Simulation summary

At the rev-vdW-DF2 level, the GaAlS₃(010) surface (Pnma, No. 62) (7.1 Å film) (remark: doubtful: it includes the strain energy of another functional's geometry) shows a surface energy of 0.58 J/m².